First-principles data

DFT-PBEsol predicts that the neutral As_In defect in CuPt-ordered As2GaIn in R3m (28-atom simulation cell, with respect to the elemental phases) has a formation energy of 1.50 eV. SevenNet-0 (machine-learned potential) predicts that the neutral V_Al defect (next to 3 As and 1 P) in orthorhombic Al4As3P in Amm2 (32-atom simulation cell, with respect to the elemental phases) has a formation energy of 2.65 eV. PET-OMat-S (machine-learned potential) predicts that the neutral Mg_i defect in cubic Laves phase LaMg2 (La-rich environment, 24 atoms per supercell) has a formation energy of 1.56 eV. DFT-PBEsol gives the neutral V_Fe defect in tetragonal As2Fe2K in I4/mmm (25-atom simulation cell, with respect to the elemental phases) a formation energy of 0.96 eV. PET-OMat-S+D3(BJ) (machine-learned potential) gives the neutral V_S defect (site 2 of 2) in trigonal Mo2S2SeTe in P3m1 (24-atom simulation cell, with respect to the elemental phases) a formation energy of 3.51 eV. DFT-PBEsol gives the neutral Ga_P defect in trigonal AsGa2P in P3m1 (36-atom simulation cell, with respect to the elemental phases) a formation energy of 2.17 eV. DFT-PBEsol predicts that the neutral Al_Ga defect in rhombohedral AlGaO3 in R3c (40-atom simulation cell, with respect to the elemental phases) has a formation energy of -2.91 eV. PET-OMat-S (machine-learned potential) gives a neutral P vacancy (site 4 of 6) in Ga2AlP3 in P3m1 (36-atom cell, from the pure elements) a formation energy of 3.09 eV. PET-MAD-S 1.6 (machine-learned potential) predicts that the neutral Sb_Li defect (next to 3 In, 6 Li, 4 Na and 1 Sb) in rhombohedral InLi4Na2Sb in R-3m (32-atom simulation cell, with respect to the elemental phases) has a formation energy of -0.55 eV. optB88-vdW predicts that a neutral S-on-Pt antisite (site 1 of 3) in Pt3SSe5 in P3m1 (36-atom cell, from the pure elements) (remark: doubtful: it includes the strain energy of another functional's geometry) has a formation energy of 1.94 eV. MACE-MPA-0 (machine-learned potential) predicts that a neutral B-on-P antisite (next to 3 Al and 1 Ga) in Al6GaBP8 in I-4m2 (32-atom cell, from the pure elements) has a formation energy of 2.49 eV. MACE-MPA-0 (machine-learned potential) gives the neutral O_i defect in perovskite barium tin oxide (40-atom simulation cell, with respect to the elemental phases) a formation energy of 1.77 eV. PET-OMAD-S (machine-learned potential) predicts that the neutral V_Cl defect (next to 2 Ca and 2 Sn) in tetragonal Ca2Cl3PSn in P4/mmm (28-atom simulation cell, with respect to the elemental phases) has a formation energy of 3.07 eV. MACE-MPA-0 (machine-learned potential) predicts that the neutral V_O defect (next to 3 Mg and 1 Zn) in trigonal CaMgO3Zn in P3m1 (24-atom simulation cell, with respect to the elemental phases) has a formation energy of 5.54 eV. DFT-PBEsol predicts that a neutral O vacancy (next to 1 W) in WMoO6 in P4/nmm (32-atom cell, from the pure elements) has a formation energy of 2.33 eV. DFT (LDA) gives a neutral Si-on-Ni antisite (site 2 of 4) in Pt3Ni5Si8 in Cm (32-atom cell, from the pure elements) (remark: doubtful: it includes the strain energy of another functional's geometry) a formation energy of 2.12 eV. PBE+D3(BJ) predicts that the neutral V_Cu defect in cubic Laves phase Cu2Mg (Cu-rich environment, 24 atoms per supercell) (remark: doubtful: it includes the strain energy of another functional's geometry) has a formation energy of 1.43 eV. PET-OMat-S (machine-learned potential) gives the neutral V_Zn defect in trigonal MgO3Zn2 in P-3m1 (biaxial ε∥ = +3% in (0001) ({111} in cubic indices), 24 atoms/cell, μi from the pure elements) a formation energy of 4.35 eV. SevenNet-0 (machine-learned potential) predicts that the neutral Se_S defect in trigonal HfS2Se2Ti in P-3m1 (24-atom simulation cell, with respect to the elemental phases) (remark: doubtful: it includes the strain energy of another functional's geometry) has a formation energy of 0.25 eV. DFT-PBE gives the neutral V_Zr defect in rutile-type zirconium oxide in P4_2/mnm (Zr-rich environment, 24 atoms per supercell) a formation energy of 16.52 eV. MACE-MPA-0 (machine-learned potential) gives the neutral V_Al defect in w-aluminum nitride (Al-rich environment, 36 atoms per supercell) a formation energy of 8.36 eV. MACE-MPA-0 (machine-learned potential) predicts that the neutral V_Ge defect (next to 3 Ge and 1 Si) in trigonal GeSiSn in P3m1 (36-atom simulation cell, with respect to the elemental phases) has a formation energy of 2.08 eV. MS2 gives the neutral Cd_i defect in cubic Cd3Te4Zn in P-43m (32-atom simulation cell, with respect to the elemental phases) (remark: doubtful: it includes the strain energy of another functional's geometry) a formation energy of 1.63 eV. SCAN gives the neutral V_Mo defect in hexagonal MoSe4W in P-6m2 (24-atom simulation cell, with respect to the elemental phases) (remark: doubtful: it includes the strain energy of another functional's geometry) a formation energy of 5.46 eV. DFT-PBEsol gives the neutral As_Ga defect in rhombohedral As2BGa in R3m (28-atom simulation cell, with respect to the elemental phases) a formation energy of 1.89 eV. MACE-MPA-0 (machine-learned potential) predicts that a neutral H interstitial in InGaAl4N6 in Cm (36-atom cell, from the pure elements) has a formation energy of 0.88 eV. WC predicts that the neutral V_O defect (site 4 of 4) in orthorhombic GeO8SiSn2 in Cmm2 (24-atom simulation cell, with respect to the elemental phases) (remark: doubtful: it includes the strain energy of another functional's geometry) has a formation energy of 3.48 eV. DFT-PBE predicts that the neutral V_In defect in tetragonal silver indium diselenide (32-atom simulation cell, with respect to the elemental phases) has a formation energy of 3.38 eV. DFT-PBEsol gives the neutral Al_i defect in orthorhombic AlIn2N3 in Cmc2_1 (36-atom simulation cell, with respect to the elemental phases) a formation energy of 4.39 eV. PET-OMAD-S (machine-learned potential) predicts that the neutral V_In defect (11-fold site) in hexagonal Au4In6Rb in P-6m2 (33-atom simulation cell, with respect to the elemental phases) has a formation energy of 1.09 eV. DFT-PBEsol predicts that the neutral V_Sn defect in cubic Ba2O6SnZr in Fm-3m (40-atom simulation cell, with respect to the elemental phases) (remark: doubtful: it includes the strain energy of another functional's geometry) has a formation energy of 11.37 eV. DFT-PBE gives the neutral V_Ge defect (site 1 of 3) in tetragonal Ge7Si in P-42m (in-plane strain: -1.5% biaxial, plane: (001), cell size: 32 atoms, μ_Ge at the Ge-rich limit) a formation energy of 2.41 eV.